compound, space group, method, result
BaBi2S6, P-31m, DFT-PBEsol, Voigt–Reuss–Hill shear modulus 7.03 GPa; isotropic Young's modulus in the Voigt–Reuss–Hill (VRH) scheme 19.74 GPa; C11 59.88 GPa; C12 45.67 GPa; C13 24.39 GPa; C33 32.74 GPa
orthorhombic La2Ir2Ag, Cmmm, MACE-MPA-0 (machine-learned potential), Voigt–Reuss–Hill shear modulus 23.16 GPa; isotropic Young's modulus in the Voigt–Reuss–Hill (VRH) scheme 63.47 GPa; Poisson's ratio ν_H in the Hill approximation 0.370; aggregate compressional wave velocity V_P 3.260 km/s; v_t (polycrystal) 1.480 km/s; θ_D from elastic constants 171.8 K
Fe7Co2Al3, Cm, PET-OMat-S (machine-learned potential), Voigt–Reuss–Hill shear modulus 53.11 GPa; isotropic Young's modulus in the Voigt–Reuss–Hill (VRH) scheme 141.9 GPa; Poisson's ratio ν_H in the Hill approximation 0.336; aggregate compressional wave velocity V_P 5.550 km/s; v_t (polycrystal) 2.760 km/s; θ_D from elastic constants 406.1 K
trigonal Rb2Pb2PAs, P3m1, PET-MAD-S 1.6 (machine-learned potential), Voigt–Reuss–Hill shear modulus 13.92 GPa; isotropic Young's modulus in the Voigt–Reuss–Hill (VRH) scheme 34.91 GPa; C11 41.87 GPa; C12 16.24 GPa; C13 15.05 GPa; C33 37.10 GPa
tetragonal Ba2CaSe2F2, P-4m2, DFT-PBEsol, Voigt–Reuss–Hill shear modulus 18.79 GPa; isotropic Young's modulus in the Voigt–Reuss–Hill (VRH) scheme 49.50 GPa; C11 82.16 GPa; C12 20.13 GPa; C13 33.38 GPa
tetragonal Ba2Cd2AsSbF2, P4mm, PET-MAD-S 1.6 (machine-learned potential), Voigt–Reuss–Hill shear modulus 23.55 GPa; isotropic Young's modulus in the Voigt–Reuss–Hill (VRH) scheme 59.94 GPa; C11 94.90 GPa; C12 17.31 GPa; C13 32.32 GPa; C33 51.41 GPa
orthorhombic CsGeI2Br, Pmmm, optB88-vdW, Voigt–Reuss–Hill shear modulus 9.59 GPa; isotropic Young's modulus in the Voigt–Reuss–Hill (VRH) scheme 24.83 GPa; Poisson's ratio ν_H in the Hill approximation 0.295; aggregate compressional wave velocity V_P 2.716 km/s; v_t (polycrystal) 1.464 km/s
rhombohedral Y2NiZnO6, R-3, MACE-MPA-0 (machine-learned potential), Voigt–Reuss–Hill shear modulus 27.52 GPa; isotropic Young's modulus in the Voigt–Reuss–Hill (VRH) scheme 77.86 GPa; C11 247.9 GPa; C12 150.0 GPa; C13 91.87 GPa; C33 223.8 GPa